DFT results

B3LYP-D4/C-PCM with no outer waters run on [Sc(HO2)(H2O)5]2+ cation in aqueous media, distorted pentagonal bipyramidal, singlet, ligand bound by 1 O and 1 OH, protonated at coordinated O; ligand, in any protonation state: peroxide finished: Sc–O(ligand) distance = 1.994 Å, bond length from Sc to the ligand's OH = 2.188 Å, shortest scandium–water bond length = 2.169 Å, longest Sc–O(aqua) distance = 2.238 Å